DFT results

Q: What does HSE06 give for Cu on Y's site in cubic Y2O3 [Ia-3] (charge +1, spin 1/2, on the Y site with 6 O at a mean 2.28 Å, about C1 symmetry, nucleus: Y with 6 O at 2.21 to 2.37 Å, 2.37 Å from the atom with the most spin) (remark: hardly checked against measurements for such a metal; the isotropic part lacks core polarization)?
A: The smallest-magnitude principal value of the ⁸⁹Y hyperfine tensor is 4.78 MHz, the yttrium-89 principal hyperfine coupling of intermediate magnitude is 4.84 MHz and the ⁸⁹Y principal hyperfine coupling constant (largest in magnitude) is 5.38 MHz.

Task: estimate the HSE06 result for an Y<sub>Al</sub>-Va<sub>Al</sub> pair in 2H-aluminum nitride (charge 0, spin 3/2, about Cs symmetry, nucleus: Y with 5 N at 2.15 to 2.61 Å, part of the defect, 4.28 Å from the atom with the most spin) (remark: the isotropic part lacks core polarization).
Answer: smallest-magnitude principal value of the ⁸⁹Y hyperfine tensor 0.78 MHz, yttrium-89 principal hyperfine coupling of intermediate magnitude 2.51 MHz and ⁸⁹Y principal hyperfine coupling constant (largest in magnitude) 2.53 MHz

Task: estimate the HSE06 result for an Y<sub>Ti</sub>-Y<sub>Ti</sub> pair in anatase titanium dioxide [I4<sub>1</sub>/amd] (charge -1, spin 1/2, about C1 symmetry, nucleus: Y with 6 O at 2.09 to 2.37 Å, part of the defect, 2.37 Å from the atom with the most spin) (remark: the isotropic part lacks core polarization).
Answer: smallest-magnitude principal value of the ⁸⁹Y hyperfine tensor 3.32 MHz, yttrium-89 principal hyperfine coupling of intermediate magnitude 4.29 MHz and ⁸⁹Y principal hyperfine coupling constant (largest in magnitude) 4.74 MHz